Simulation summary

Zr at the Σ3 (112)[1$\bar{1}$0] symmetric tilt grain boundary of bcc W, substitutional at the most compressed W site, one solute per 0.74 nm²
functional: r2SCAN
remark: this method missed its lab check
energy of the segregated solute minus that of the solute on a substitutional site in bulk W: 0.12 eV